Relaxed structures from a DFT study of Fe on Si's site at the C core of the basal 90° Shockley partial in SiC (P63mc)

They can include metastable forms and reference structures, such as a clean host or a free molecule. Learned potentials proposed many of the starting structures, and made any amorphous part.

The defect in the dipole's cell (C448FeSi447, net moment 4 μB), relaxed in r2SCAN:
896
Lattice="19.5527 -20.1928 -1.5565 17.7566 20.1928 1.5522 0 0 12.3107" pbc="T T T"
C 8.888 -5.506 -0.064
C 17.576 -17.964 -0.016
Si 19.366 -17.341 -0.011
C 19.452 -15.448 -0.012
Si 15.937 -14.795 -0.013
Si 21.241 -14.823 -0.014
C 15.969 -12.904 -0.013
C 21.282 -12.92 -0.015
Si 14.205 -12.275 -0.013
Si 19.511 -12.287 -0.013
Si 24.851 -12.309 -0.022
C 14.204 -10.402 -0.013
C 19.52 -10.395 -0.012
C 24.864 -10.396 -0.015
Si 12.428 -9.791 -0.014
Si 17.742 -9.766 -0.012
Si 23.083 -9.755 -0.013
Si 28.432 -9.758 -0.017
C 12.411 -7.917 -0.019
C 17.72 -7.873 -0.01
C 23.075 -7.844 -0.01
C 28.441 -7.829 -0.009
Si 8.882 -7.355 -0.036
Si 14.171 -7.284 -0.012
Si 19.49 -7.241 -0.01
Si 24.857 -7.197 -0.009
Si 30.234 -7.204 -0.017
C 14.131 -5.408 -0.008
C 19.437 -5.351 -0.007
C 24.829 -5.285 -0.003
C 30.26 -5.287 -0.021
Si 10.642 -4.891 -0.019
Si 5.406 -4.814 -0.022
Si 15.876 -4.752 -0.006
Si 21.202 -4.706 -0.009
Si 32.08 -4.688 -0.012
Si 26.618 -4.617 0.031
C 10.649 -3.06 -0.008
C 5.486 -2.93 -0.019
C 15.779 -2.862 0.002
C 21.087 -2.811 -0.011
C 32.162 -2.782 -0.018
Si 13.995 -2.263 0.004
Si 3.786 -2.239 0.008
Si 19.268 -2.199 -0.005
Si 24.642 -2.115 0.012
Si 30.374 -2.107 -0.03
C 13.801 -0.379 0.03
C 19.06 -0.313 -0.001
C 36.008 -0.303 -0.007
C 26.563 -2.683 0.091
C 4.046 -0.347 0.068
Si 5.922 0.242 0.116
Si 12.016 0.21 0.074
Si 27.17 0.538 0.37
Si 9.406 0.204 1.189
C 8.07 -3.028 1.36
Si 25.079 0.535 1.404
C 8.969 2.097 1.395
C 20.226 -17.979 1.531
Si 22.034 -17.361 1.533
C 22.117 -15.465 1.526
C 16.804 -15.432 1.525
Si 18.582 -14.807 1.525
Si 23.917 -14.85 1.518
C 13.325 -12.882 1.527
C 18.621 -12.911 1.525
C 23.951 -12.937 1.519
Si 16.855 -12.281 1.525
Si 22.177 -12.294 1.523
C 11.548 -10.411 1.526
C 16.859 -10.398 1.526
C 22.19 -10.393 1.526
C 27.539 -10.407 1.521
Si 9.772 -9.808 1.523
Si 15.083 -9.777 1.526
Si 20.408 -9.761 1.527
Si 25.76 -9.753 1.524
C 9.764 -7.943 1.51
C 15.063 -7.894 1.526
C 20.391 -7.862 1.529
C 25.761 -7.83 1.529
Si 11.529 -7.326 1.526
Si 16.824 -7.258 1.529
Si 22.167 -7.225 1.529
Si 27.548 -7.186 1.534
C 6.255 -5.457 1.514
C 11.508 -5.465 1.529
C 16.773 -5.372 1.532
C 22.118 -5.33 1.531
C 27.556 -5.266 1.546
Si 8.028 -4.877 1.456
Si 13.242 -4.79 1.53
Si 18.527 -4.727 1.532
Si 23.892 -4.675 1.533
Si 29.384 -4.654 1.532
C 2.886 -2.871 1.54
C 13.168 -2.899 1.542
C 18.415 -2.834 1.535
C 23.776 -2.781 1.536
C 29.454 -2.758 1.532
Si 6.37 -2.359 1.523
Si 11.395 -2.316 1.525
Si 16.613 -2.219 1.543
Si 21.939 -2.175 1.533
Si 33.116 -2.172 1.526
C 1.341 -0.317 1.549
C 21.694 -0.293 1.531
C 33.358 -0.28 1.499
Si 19.897 0.328 1.542
Si 35.159 0.337 1.522
Si 29.925 0.395 1.523
C 3.345 2.195 1.549
C 19.729 2.221 1.544
Si 5.173 2.797 1.541
Si 10.746 2.771 1.496
Si 21.472 2.866 1.541
Si 31.856 2.894 1.542
C 5.245 4.698 1.532
C 10.689 4.667 1.525
C 16.074 4.714 1.544
C 21.398 4.75 1.546
C 31.92 4.78 1.542
Si 7.054 5.309 1.502
Si 12.473 5.319 1.537
Si 17.843 5.358 1.544
Si 28.426 5.458 1.547
C 7.075 7.232 1.525
C 12.444 7.23 1.54
C 17.8 7.252 1.544
C 23.119 7.283 1.547
C 28.425 7.322 1.542
Si 10.654 7.861 1.538
Si 16.015 7.872 1.544
Si 21.342 7.888 1.544
Si 26.65 7.915 1.547
C 10.659 9.778 1.542
C 16.007 9.767 1.544
C 21.329 9.765 1.542
C 26.643 9.776 1.538
Si 14.23 10.405 1.544
Si 19.558 10.397 1.543
Si 24.867 10.383 1.539
C 24.865 12.25 1.534
C 14.251 12.311 1.547
C 19.571 12.287 1.543
Si 16.04 12.931 1.546
Si 21.346 12.898 1.541
C 16.095 14.825 1.548
C 21.387 14.779 1.541
Si 17.89 15.45 1.548
Si 27.661 -2.092 1.607
C 11.155 -0.426 1.59
C 16.399 -0.333 1.56
Si 3.147 0.303 1.565
Si 14.581 0.283 1.586
C 14.408 2.178 1.562
C 30.082 2.289 1.557
C 24.911 2.387 1.552
Si 16.171 2.824 1.552
Si 26.663 2.991 1.602
C 26.665 4.847 1.573
Si 23.148 5.404 1.551
C 18.003 17.346 1.554
Si 16.254 17.995 1.551
C 28.155 -0.238 1.737
C 6.743 -0.522 1.753
C 8.277 -0.524 2.465
Si 8.807 -2.356 2.902
Si 8.882 -7.34 3.044
C 8.877 -5.48 3.019
Si 10.617 -4.832 3.049
Si 24.683 -2.119 3.044
C 24.411 -0.237 3.001
C 30.818 -0.248 3.014
Si 22.556 0.36 3.05
Si 7.94 2.722 2.963
C 7.954 4.644 3.021
C 17.57 -17.964 3.063
Si 19.361 -17.34 3.066
C 19.449 -15.447 3.064
Si 15.948 -14.781 3.065
Si 21.238 -14.821 3.063
C 15.976 -12.897 3.066
C 21.28 -12.919 3.062
Si 14.207 -12.277 3.067
Si 19.509 -12.287 3.064
Si 24.853 -12.31 3.056
C 14.206 -10.404 3.066
C 19.519 -10.395 3.066
C 24.866 -10.398 3.062
Si 12.431 -9.795 3.064
Si 17.741 -9.767 3.066
Si 23.084 -9.756 3.065
Si 28.432 -9.759 3.063
C 12.418 -7.927 3.059
C 17.719 -7.874 3.068
C 23.076 -7.844 3.067
C 28.441 -7.829 3.073
Si 14.173 -7.285 3.063
Si 19.488 -7.242 3.068
Si 24.858 -7.199 3.068
Si 30.234 -7.204 3.075
C 14.133 -5.407 3.065
C 19.435 -5.352 3.071
C 24.831 -5.288 3.069
C 30.262 -5.287 3.083
Si 5.408 -4.818 3.063
Si 15.874 -4.747 3.071
Si 21.199 -4.708 3.07
Si 32.087 -4.696 3.073
Si 26.621 -4.62 3.075
C 5.494 -2.94 3.07
C 10.574 -2.937 3.057
C 15.771 -2.854 3.078
C 21.081 -2.816 3.071
C 32.181 -2.801 3.077
C 26.571 -2.687 3.078
Si 3.783 -2.248 3.078
Si 13.98 -2.249 3.086
Si 19.265 -2.2 3.075
Si 30.412 -2.111 3.069
C 13.701 -0.366 3.14
C 3.97 -0.349 3.106
C 19.049 -0.315 3.074
C 35.998 -0.301 3.073
Si 5.764 0.241 3.141
Si 0.5 0.322 3.091
Si 17.251 0.311 3.089
Si 32.562 0.361 3.051
C 6.066 2.132 3.061
C 11.665 2.12 3.081
C 17.079 2.204 3.089
C 22.356 2.247 3.082
C 32.708 2.256 3.075
C 27.526 2.377 3.148
Si 13.46 2.785 3.09
Si 18.831 2.844 3.082
Si 24.072 2.93 3.102
Si 34.482 2.871 3.074
Si 29.276 2.999 3.092
C 13.379 4.682 3.081
C 18.744 4.731 3.082
C 24.031 4.801 3.101
C 29.299 4.851 3.082
Si 9.758 5.282 3.062
Si 15.16 5.337 3.083
Si 20.503 5.375 3.083
Si 25.783 5.445 3.107
Si 31.069 5.437 3.081
C 9.758 7.21 3.075
C 15.123 7.24 3.082
C 20.464 7.263 3.083
C 25.77 7.311 3.09
Si 7.977 7.865 3.067
Si 13.333 7.862 3.081
Si 18.684 7.879 3.082
Si 23.994 7.904 3.085
Si 29.31 7.919 3.081
C 13.332 9.769 3.083
C 18.672 9.766 3.082
C 23.983 9.77 3.079
Si 11.553 10.422 3.081
Si 16.899 10.4 3.083
Si 22.211 10.391 3.08
C 11.568 12.346 3.085
C 16.918 12.298 3.084
C 22.216 12.27 3.079
Si 18.699 12.919 3.083
Si 23.989 12.868 3.073
Si 13.366 12.953 3.084
C 18.752 14.808 3.085
C 13.411 14.853 3.085
Si 20.537 15.427 3.083
Si 15.221 15.468 3.086
C 15.327 17.367 3.087
Si 18.909 17.98 3.093
Si 11.823 0.217 3.185
Si 27.875 0.565 3.443
Si 8.338 0.214 4.29
C 8.057 -3.006 4.494
Si 29.969 0.541 4.472
C 8.793 2.083 4.497
C 20.223 -17.978 4.602
Si 22.028 -17.358 4.604
C 22.115 -15.463 4.599
C 16.802 -15.434 4.604
Si 18.581 -14.809 4.605
Si 23.915 -14.847 4.592
C 13.322 -12.889 4.606
C 18.621 -12.912 4.604
C 23.951 -12.936 4.594
Si 16.855 -12.281 4.605
Si 22.176 -12.294 4.6
C 11.549 -10.41 4.603
C 16.859 -10.397 4.606
C 22.19 -10.393 4.603
C 27.538 -10.408 4.599
Si 9.772 -9.809 4.598
Si 15.083 -9.775 4.604
Si 20.408 -9.76 4.604
Si 25.76 -9.752 4.602
C 9.765 -7.945 4.583
C 15.062 -7.891 4.604
C 20.392 -7.86 4.606
C 25.76 -7.829 4.607
Si 11.528 -7.323 4.589
Si 16.823 -7.256 4.606
Si 22.169 -7.222 4.607
Si 27.544 -7.177 4.612
C 6.256 -5.462 4.595
C 11.507 -5.458 4.582
C 16.771 -5.371 4.609
C 22.125 -5.325 4.608
C 27.534 -5.242 4.625
Si 8.02 -4.867 4.554
Si 13.248 -4.799 4.604
Si 18.526 -4.726 4.61
Si 23.903 -4.668 4.606
Si 29.338 -4.603 4.608
C 2.889 -2.865 4.618
C 13.182 -2.918 4.614
C 18.411 -2.834 4.614
C 23.809 -2.765 4.599
C 29.336 -2.629 4.605
Si 11.415 -2.364 4.627
Si 6.375 -2.299 4.606
Si 16.612 -2.218 4.618
Si 21.951 -2.173 4.603
Si 33.126 -2.173 4.608
C 1.357 -0.317 4.638
C 16.406 -0.331 4.626
C 21.695 -0.293 4.58
C 33.358 -0.281 4.605
Si 14.596 0.286 4.643
Si 19.895 0.328 4.603
Si 35.156 0.338 4.615
Si 25.119 0.387 4.6
C 3.363 2.189 4.63
C 14.397 2.18 4.629
C 19.724 2.22 4.619
C 24.959 2.285 4.633
C 30.14 2.391 4.62
Si 10.674 2.689 4.598
Si 5.198 2.783 4.622
Si 16.164 2.825 4.624
Si 21.465 2.865 4.618
Si 31.89 2.937 4.616
C 10.654 4.621 4.61
C 5.254 4.689 4.611
C 16.073 4.714 4.622
C 21.395 4.751 4.621
C 26.663 4.834 4.649
C 31.939 4.809 4.617
Si 7.062 5.296 4.584
Si 12.453 5.296 4.617
Si 17.842 5.357 4.621
Si 23.142 5.417 4.627
Si 28.426 5.447 4.63
C 7.079 7.224 4.602
C 12.436 7.216 4.618
C 17.8 7.252 4.621
C 23.115 7.291 4.624
C 28.425 7.316 4.623
Si 10.652 7.856 4.614
Si 16.014 7.871 4.62
Si 21.34 7.891 4.622
Si 26.651 7.914 4.626
C 10.658 9.775 4.618
C 16.007 9.766 4.621
C 21.327 9.767 4.62
C 26.643 9.774 4.615
Si 14.23 10.406 4.621
Si 19.557 10.397 4.621
Si 24.868 10.384 4.616
C 14.251 12.313 4.622
C 19.571 12.287 4.621
C 24.866 12.255 4.611
Si 16.04 12.932 4.623
Si 21.346 12.898 4.619
C 16.094 14.826 4.624
C 21.387 14.779 4.62
Si 17.89 15.452 4.625
C 18.001 17.35 4.631
Si 16.251 17.995 4.628
Si 27.38 -2.064 4.673
C 6.592 -0.402 4.683
Si 3.176 0.298 4.663
Si 26.669 2.973 4.675
C 11.026 -0.532 4.838
C 26.894 -0.232 4.799
C 9.482 -0.552 5.513
Si 8.972 -2.386 5.97
C 17.576 -17.965 6.139
Si 19.366 -17.342 6.143
C 19.452 -15.448 6.142
Si 15.938 -14.795 6.143
Si 21.241 -14.823 6.141
C 15.969 -12.904 6.143
C 21.282 -12.92 6.14
Si 14.205 -12.275 6.143
Si 19.511 -12.287 6.142
Si 24.85 -12.308 6.133
C 14.204 -10.401 6.142
C 19.52 -10.395 6.143
C 24.864 -10.396 6.14
Si 12.428 -9.791 6.141
Si 17.742 -9.765 6.144
Si 23.083 -9.755 6.142
Si 28.432 -9.758 6.139
C 12.411 -7.917 6.136
C 17.72 -7.873 6.145
C 23.075 -7.844 6.145
C 28.441 -7.829 6.146
Si 8.882 -7.354 6.119
Si 14.17 -7.283 6.143
Si 19.489 -7.241 6.146
Si 24.857 -7.197 6.146
Si 30.234 -7.204 6.138
C 8.889 -5.504 6.091
C 14.129 -5.406 6.147
C 19.436 -5.351 6.148
C 30.26 -5.287 6.134
Si 10.643 -4.888 6.136
Si 5.407 -4.813 6.132
Si 15.874 -4.749 6.149
Si 21.201 -4.706 6.146
Si 32.08 -4.688 6.143
C 10.652 -3.056 6.147
C 5.488 -2.927 6.133
C 21.086 -2.811 6.145
C 32.162 -2.782 6.138
Si 30.374 -2.107 6.126
C 24.234 -0.261 6.104
C 36.008 -0.303 6.147
C 30.64 -0.215 6.078
Si 22.491 0.351 6.13
Si 32.495 0.372 6.123
Si 7.945 2.725 6.086
C 7.955 4.647 6.123
Si 9.756 5.286 6.145
Si 7.976 7.865 6.145
C 24.829 -5.285 6.152
Si 26.618 -4.617 6.186
C 15.774 -2.857 6.157
C 26.563 -2.683 6.246
Si 13.989 -2.255 6.16
Si 3.787 -2.238 6.163
Si 19.267 -2.198 6.15
Si 24.642 -2.115 6.167
C 13.785 -0.366 6.187
C 4.051 -0.345 6.222
C 19.057 -0.312 6.154
Si 11.99 0.227 6.233
Si 0.495 0.323 6.164
Si 17.244 0.31 6.168
C 6.092 2.141 6.177
C 11.687 2.122 6.157
C 17.071 2.203 6.164
C 22.348 2.246 6.152
C 32.696 2.257 6.154
C 27.514 2.354 6.227
Si 13.466 2.797 6.161
Si 18.829 2.841 6.16
Si 24.067 2.934 6.155
Si 29.268 2.947 6.175
Si 34.478 2.868 6.156
C 13.381 4.689 6.16
C 18.743 4.729 6.16
C 24.029 4.803 6.159
C 29.293 4.82 6.168
Si 15.161 5.339 6.159
Si 20.502 5.373 6.161
Si 25.783 5.443 6.18
Si 31.062 5.425 6.159
C 9.758 7.213 6.151
C 15.124 7.241 6.159
C 20.464 7.262 6.16
C 25.769 7.31 6.167
Si 13.334 7.86 6.157
Si 18.684 7.879 6.16
Si 23.994 7.903 6.162
Si 29.31 7.92 6.159
C 13.334 9.766 6.158
C 18.672 9.766 6.16
C 23.983 9.77 6.156
Si 11.555 10.417 6.158
Si 16.898 10.4 6.16
Si 22.211 10.39 6.158
C 11.574 12.334 6.162
C 16.918 12.299 6.161
C 22.217 12.27 6.157
Si 18.699 12.919 6.16
Si 23.99 12.865 6.152
Si 13.369 12.95 6.163
C 13.417 14.849 6.166
C 18.752 14.809 6.162
Si 20.538 15.43 6.161
Si 15.224 15.467 6.165
C 15.333 17.365 6.168
Si 18.911 17.98 6.172
Si 5.928 0.243 6.273
Si 27.17 0.538 6.526
Si 9.399 0.204 7.361
C 8.069 -3.03 7.515
Si 8.027 -4.879 7.611
Si 25.079 0.535 7.559
C 8.954 2.095 7.568
C 20.225 -17.98 7.685
Si 22.032 -17.362 7.687
C 22.116 -15.465 7.681
C 16.805 -15.432 7.681
Si 23.916 -14.85 7.673
Si 18.582 -14.808 7.68
C 13.325 -12.882 7.682
C 18.622 -12.912 7.68
C 23.951 -12.938 7.674
Si 16.855 -12.281 7.681
Si 22.177 -12.294 7.679
C 11.548 -10.411 7.681
C 16.859 -10.398 7.681
C 22.19 -10.393 7.681
C 27.537 -10.403 7.677
Si 9.772 -9.808 7.678
Si 15.084 -9.777 7.681
Si 20.408 -9.762 7.682
Si 25.758 -9.751 7.679
C 9.764 -7.943 7.666
C 15.063 -7.894 7.681
C 20.391 -7.862 7.684
C 25.761 -7.829 7.684
Si 11.529 -7.326 7.681
Si 16.824 -7.257 7.684
Si 22.167 -7.225 7.684
Si 27.548 -7.186 7.689
C 6.255 -5.458 7.669
C 11.508 -5.464 7.684
C 16.773 -5.372 7.687
C 22.118 -5.33 7.686
C 27.556 -5.266 7.701
Si 13.241 -4.789 7.685
Si 18.527 -4.727 7.687
Si 23.892 -4.675 7.689
Si 29.384 -4.654 7.687
C 2.885 -2.872 7.693
C 13.167 -2.898 7.699
C 18.414 -2.833 7.69
C 23.776 -2.781 7.691
C 29.454 -2.758 7.688
Si 6.368 -2.36 7.678
Si 11.394 -2.315 7.684
Si 16.612 -2.218 7.698
Si 21.939 -2.175 7.688
Si 33.116 -2.172 7.681
C 1.339 -0.317 7.702
C 16.395 -0.332 7.716
C 21.694 -0.292 7.686
C 33.358 -0.28 7.654
Si 3.144 0.303 7.718
Si 14.574 0.282 7.742
Si 19.896 0.328 7.696
Si 35.159 0.337 7.677
Si 29.925 0.395 7.679
C 3.338 2.195 7.697
C 14.391 2.177 7.709
C 19.728 2.221 7.697
C 30.082 2.289 7.713
C 24.911 2.387 7.707
Si 5.162 2.798 7.688
Si 10.724 2.772 7.687
Si 16.163 2.824 7.704
Si 21.472 2.866 7.695
Si 31.856 2.894 7.698
C 5.242 4.699 7.685
C 10.683 4.666 7.693
C 16.07 4.713 7.7
C 21.398 4.75 7.7
C 26.665 4.847 7.728
C 31.92 4.78 7.697
Si 7.051 5.31 7.662
Si 12.469 5.317 7.7
Si 17.841 5.357 7.698
Si 23.148 5.404 7.706
Si 28.426 5.458 7.703
C 7.074 7.233 7.679
C 12.443 7.229 7.698
C 17.799 7.252 7.698
C 23.119 7.283 7.702
C 28.425 7.322 7.697
Si 10.652 7.86 7.693
Si 16.014 7.872 7.698
Si 21.342 7.888 7.699
Si 26.65 7.916 7.703
C 10.658 9.777 7.695
C 16.007 9.766 7.698
C 21.329 9.765 7.697
C 26.643 9.776 7.693
Si 14.229 10.405 7.698
Si 19.558 10.397 7.698
Si 24.867 10.383 7.694
C 14.251 12.311 7.701
C 19.571 12.287 7.699
C 24.865 12.25 7.689
Si 16.04 12.931 7.701
Si 21.346 12.899 7.696
C 16.095 14.825 7.703
C 21.388 14.78 7.696
Si 17.89 15.45 7.703
C 18.002 17.346 7.708
Si 16.254 17.995 7.705
Si 27.661 -2.092 7.762
C 11.153 -0.423 7.753
Si 26.663 2.991 7.757
C 6.737 -0.525 7.908
C 28.155 -0.239 7.892
C 8.267 -0.532 8.624
Si 8.802 -2.36 9.059
Si 7.9 2.716 9.12
C 17.571 -17.964 9.219
Si 19.362 -17.341 9.222
C 19.45 -15.448 9.22
Si 15.948 -14.781 9.221
Si 21.238 -14.822 9.219
C 15.976 -12.897 9.221
C 21.28 -12.92 9.218
Si 14.207 -12.277 9.222
Si 19.51 -12.288 9.22
Si 24.853 -12.31 9.211
C 14.206 -10.404 9.221
C 19.519 -10.395 9.221
C 24.865 -10.397 9.218
Si 12.431 -9.796 9.219
Si 17.741 -9.767 9.221
Si 23.083 -9.755 9.22
Si 28.432 -9.757 9.219
C 12.417 -7.927 9.214
C 17.719 -7.875 9.223
C 23.075 -7.844 9.223
C 28.441 -7.828 9.229
Si 8.881 -7.341 9.2
Si 14.173 -7.285 9.218
Si 19.488 -7.242 9.223
Si 24.858 -7.198 9.223
Si 30.234 -7.204 9.23
C 8.877 -5.481 9.174
C 14.133 -5.408 9.22
C 19.435 -5.352 9.226
C 24.831 -5.288 9.224
C 30.262 -5.287 9.239
Si 5.406 -4.821 9.217
Si 10.616 -4.834 9.205
Si 15.875 -4.749 9.226
Si 21.199 -4.708 9.225
Si 32.087 -4.696 9.229
Si 26.621 -4.619 9.23
C 5.49 -2.944 9.223
C 10.572 -2.939 9.213
C 15.773 -2.857 9.234
C 21.081 -2.816 9.226
C 32.182 -2.801 9.233
C 26.571 -2.687 9.234
Si 13.984 -2.255 9.243
Si 3.78 -2.25 9.232
Si 19.265 -2.2 9.23
Si 24.683 -2.119 9.2
Si 30.412 -2.111 9.224
C 19.05 -0.316 9.229
C 35.997 -0.302 9.228
C 24.411 -0.237 9.156
C 30.819 -0.248 9.169
Si 0.5 0.321 9.246
Si 17.253 0.31 9.242
Si 22.555 0.36 9.205
Si 32.562 0.361 9.206
C 6.03 2.131 9.204
C 11.715 2.084 9.227
C 17.079 2.204 9.238
C 22.356 2.247 9.237
C 32.708 2.256 9.23
Si 18.832 2.844 9.235
Si 34.483 2.871 9.23
Si 29.276 2.999 9.247
C 7.946 4.644 9.179
C 13.381 4.685 9.241
C 18.744 4.731 9.236
C 29.299 4.851 9.237
Si 9.751 5.291 9.229
Si 15.161 5.339 9.24
Si 20.503 5.375 9.238
Si 31.069 5.436 9.236
C 9.751 7.223 9.224
C 15.125 7.241 9.237
C 20.464 7.263 9.237
C 25.769 7.311 9.245
Si 7.974 7.87 9.222
Si 13.335 7.867 9.238
Si 18.684 7.879 9.237
Si 23.994 7.904 9.24
Si 29.31 7.919 9.237
C 13.333 9.772 9.237
C 18.672 9.766 9.237
C 23.983 9.77 9.234
Si 11.553 10.422 9.236
Si 16.898 10.401 9.237
Si 22.211 10.39 9.235
C 11.568 12.346 9.239
C 16.918 12.299 9.239
C 22.216 12.27 9.234
Si 18.699 12.919 9.238
Si 23.989 12.867 9.227
Si 13.366 12.953 9.238
C 18.752 14.808 9.24
C 13.411 14.853 9.24
Si 20.537 15.427 9.238
Si 15.221 15.468 9.241
C 15.327 17.366 9.242
Si 18.908 17.979 9.247
C 3.962 -0.352 9.26
C 13.709 -0.375 9.3
Si 5.752 0.238 9.294
C 27.526 2.377 9.303
Si 13.479 2.791 9.26
Si 24.072 2.93 9.257
C 24.031 4.801 9.256
Si 25.783 5.445 9.262
Si 11.832 0.196 9.355
Si 27.875 0.565 9.598
Si 8.307 0.205 10.444
C 8.052 -3.009 10.649
Si 29.969 0.541 10.627
C 8.672 2.04 10.635
Si 23.916 -14.849 10.749
C 9.765 -7.946 10.738
Si 11.527 -7.325 10.744
C 11.507 -5.46 10.737
Si 8.018 -4.87 10.71
C 21.695 -0.293 10.735
Si 7.059 5.297 10.74
C 20.225 -17.978 10.76
Si 22.031 -17.359 10.763
C 22.115 -15.464 10.756
C 16.802 -15.434 10.76
Si 18.582 -14.809 10.76
C 13.322 -12.889 10.761
C 18.621 -12.913 10.76
C 23.951 -12.937 10.75
Si 16.856 -12.281 10.761
Si 22.177 -12.294 10.756
C 11.549 -10.411 10.758
C 16.859 -10.397 10.761
C 22.19 -10.393 10.758
C 27.536 -10.404 10.754
Si 9.772 -9.809 10.753
Si 15.084 -9.775 10.76
Si 20.408 -9.761 10.76
Si 25.759 -9.751 10.757
C 15.062 -7.892 10.759
C 20.392 -7.86 10.762
C 25.759 -7.827 10.762
Si 16.824 -7.258 10.761
Si 22.169 -7.222 10.762
Si 27.543 -7.177 10.768
C 6.255 -5.464 10.751
C 16.773 -5.373 10.764
C 22.125 -5.325 10.764
C 27.534 -5.242 10.78
Si 13.248 -4.802 10.759
Si 18.527 -4.727 10.765
Si 23.903 -4.668 10.762
Si 29.338 -4.603 10.764
C 2.888 -2.866 10.774
C 13.183 -2.923 10.77
C 18.414 -2.835 10.769
C 23.81 -2.765 10.754
C 29.336 -2.629 10.76
Si 11.415 -2.374 10.784
Si 6.366 -2.306 10.761
Si 16.616 -2.22 10.773
Si 21.951 -2.173 10.758
Si 33.127 -2.173 10.763
Si 27.38 -2.064 10.829
C 6.572 -0.419 10.837
C 1.354 -0.318 10.794
C 16.414 -0.334 10.781
C 33.359 -0.281 10.761
Si 3.172 0.297 10.819
Si 14.608 0.281 10.799
Si 19.895 0.328 10.758
Si 35.157 0.338 10.771
Si 25.119 0.387 10.755
C 3.356 2.188 10.786
C 14.421 2.176 10.784
C 19.724 2.22 10.773
C 24.958 2.285 10.788
C 30.14 2.391 10.776
Fe 10.64 2.666 10.779
Si 5.189 2.781 10.776
Si 16.179 2.826 10.779
Si 21.465 2.866 10.773
Si 31.89 2.937 10.772
Si 26.669 2.973 10.831
C 5.25 4.688 10.767
C 10.66 4.711 10.767
C 16.078 4.716 10.776
C 21.395 4.751 10.776
C 26.662 4.834 10.804
C 31.939 4.809 10.773
Si 12.45 5.307 10.776
Si 17.845 5.359 10.776
Si 23.142 5.417 10.782
Si 28.425 5.447 10.786
C 7.078 7.226 10.758
C 12.445 7.231 10.774
C 17.802 7.253 10.776
C 23.115 7.291 10.779
C 28.425 7.316 10.778
Si 10.652 7.856 10.77
Si 16.016 7.873 10.776
Si 21.34 7.891 10.777
Si 26.651 7.914 10.781
C 10.657 9.777 10.773
C 16.008 9.768 10.776
C 21.327 9.767 10.775
C 26.643 9.774 10.771
Si 14.23 10.408 10.776
Si 19.557 10.397 10.776
Si 24.868 10.384 10.772
C 14.251 12.314 10.777
C 19.57 12.287 10.776
C 24.866 12.254 10.766
Si 16.04 12.932 10.778
Si 21.345 12.897 10.774
C 16.094 14.826 10.779
C 21.386 14.778 10.775
Si 17.89 15.451 10.78
C 18.001 17.35 10.785
Si 16.251 17.995 10.783
C 11.027 -0.542 10.998
C 26.894 -0.232 10.954
C 9.481 -0.554 11.657
Si 8.971 -2.387 12.122
C 30.641 -0.215 12.234
Si 7.936 2.721 12.228
C 24.234 -0.261 12.259
Si 0.495 0.323 12.321
Si 17.248 0.31 12.324
Si 22.491 0.351 12.285
Si 32.495 0.372 12.279
C 6.079 2.139 12.337
C 11.781 2.09 12.334
C 17.078 2.203 12.322
C 22.347 2.246 12.308
C 32.696 2.257 12.309
Si 13.506 2.801 12.318
Si 18.833 2.842 12.316
Si 24.066 2.934 12.31
Si 29.267 2.947 12.33
Si 34.479 2.868 12.312
C 7.954 4.647 12.276
C 13.391 4.692 12.313
C 18.745 4.73 12.316
C 24.028 4.803 12.314
C 29.293 4.82 12.323
Si 9.755 5.299 12.293
Si 15.166 5.344 12.314
Si 20.504 5.374 12.316
Si 25.783 5.443 12.336
Si 31.062 5.425 12.314
C 9.753 7.228 12.314
C 15.128 7.244 12.314
C 20.464 7.263 12.316
C 25.769 7.31 12.322
Si 7.974 7.87 12.302
Si 13.337 7.866 12.311
Si 18.685 7.88 12.315
Si 23.994 7.903 12.318
Si 29.31 7.92 12.314
C 13.335 9.771 12.315
C 18.672 9.766 12.315
C 23.983 9.77 12.312
Si 11.555 10.418 12.313
Si 16.898 10.401 12.315
Si 22.21 10.39 12.313
C 11.574 12.335 12.317
C 16.918 12.299 12.317
C 22.216 12.269 12.312
Si 18.699 12.919 12.316
Si 23.99 12.865 12.307
Si 13.369 12.95 12.319
C 13.417 14.849 12.322
C 18.752 14.809 12.318
Si 20.537 15.429 12.317
Si 15.224 15.467 12.32
C 15.333 17.365 12.323
Si 18.91 17.98 12.328
C 27.514 2.354 12.382
